PBEsol predicts that a sheet of WTe2 (+3% biaxial strain in its plane) has an average nearest-neighbor distance of 2.731 Å, a vertical height h between the lowest and highest atoms of 3.544 Å, a shortest Te–neighbor distance in the first coordination shell of 2.731 Å and a longest Te–X distance (X = first-shell neighbor) of 2.731 Å.
WC gives TiTaSi2 in P-6m2 (-3.6% biaxial strain in the (010) plane) a calculated energy gap of 0.0 eV.
GFN1-xTB (tight binding) gives SnGe5Si2 in P3m1 (P3m1 ordered phase, 10% dissimilar pairs) an atomic volume of 25 Å³/atom.
HSE06@PBE predicts that CdS in P6_3mc has a calculated min. direct gap of 1.983 eV. Experimentally, CdS (sphalerite, F-43m) has a band gap of 2.42 eV (298 K).
MACE-MPA-0 (machine-learned potential) predicts that CsLaNi4As4 in C2/m has an atomic volume of 20 Å³/atom.
optB88-vdW predicts that Zn3S2Se in P3m1 (+3% biaxial strain in the (0001) plane) has a harmonic mean of the directional hole effective masses of 0.380 mₑ, a strain energy per atom of 14.57 meV atom⁻¹ and an average in-plane stress (tensile positive) of 3.593 GPa.
PBEsol gives CsCl-type NiMn (remark: without LO-TO splitting) a highest Γ-point phonon frequency of 257 cm⁻¹.
PBE gives In2AlNAs2 in Imm2 a compression modulus of 72 GPa.
PBEsol predicts that Al2O2Se in I4/mmm has an atomic volume of 12 Å³/atom.
LAK gives Ru3Si2 in P-6m2 an atomic volume of 15 Å³/atom.
WC gives Mn2Te3 in R-3c (+1.6% (0001) biaxial strain, out-of-plane dimension fixed) a density of states N(E) averaged over approximately EF ± 0.2 eV of 0.722 states/eV per atom and a maximum spin magnetic moment on a single atom of 2.956 μ_B.
LDA predicts that epsilon-Ti2N in P42/mnm (-0.8% biaxial strain in the (001) plane) has a density of states N(E) averaged over approximately EF ± 0.2 eV of 0.478 states/eV per atom, a strain energy per atom of 2.528 meV atom⁻¹ and an average in-plane stress (tensile positive) of -4.088 GPa.
HSE06@PBE gives KInP2S7 in C2 (-1.5% (010) biaxial strain) a calculated energy gap of 3.2 eV.
LDA predicts that Cd3ZnTe2Se2 in Cmm2 (+0.75% [010] uniaxial strain) has a calculated energy gap of 0.4 eV.
PBE predicts that ZrC in P6_3mc has a ρ_calc of 5.228 g/cm³, an average nearest-neighbor distance of 2.193 Å, a lattice parameter along the a axis of 3.647 Å, a lattice constant c of 17.08 Å and a mean bond length between the Zr site and its 4 nearest neighbours of 2.202 Å. Measurements on ZrC (Fm-3m) find a density of 6730 kg/m³.
optB88-vdW predicts that HfNb2VC4 in R3m has a density of states N(E) averaged over approximately EF ± 0.2 eV of 0.428 states/eV per atom.
SevenNet-0 (machine-learned potential) predicts that FeIrMn2 in Fm-3m (remark: without LO-TO splitting) has a highest Γ-point phonon frequency of 206 cm⁻¹.
BLYP predicts that K2NaCrF6 in Fm-3m has a magnetic moment of 0.3 μ_B/atom.
PBE predicts that CdZnSeTe in Pmm2 (-0.8% (100) biaxial strain) has an atomic volume of 29 Å³/atom.
PBEsol gives W5Co in Cmmm (at 2.5 GPa) a longest W–X distance (X = first-shell neighbor) of 3.158 Å and a dilatation ΔV/V of -0.817 %.
rVV10 predicts that Ge2SbInTe5 in P3m1 (P3m1 order with 30% unlike pairs) has an atomic volume of 31 Å³/atom.
PBEsol+D3(BJ) predicts that 1T-SnSSe has an atomic volume of 22 Å³/atom.
r²SCAN gives Pb3ZrTi2O9 in Pmm2 (-1% (001) biaxial strain) an atomic volume of 14 Å³/atom.
r²SCAN gives TaCrN2 in Imm2 a ρ_calc of 11.35 g/cm³, an average nearest-neighbor distance of 2.116 Å, a lattice parameter along the a axis of 2.881 Å, a b lattice parameter of 5.464 Å, a lattice constant c of 4.850 Å and a mean bond length between the Cr site and its 6 nearest neighbours of 2.135 Å.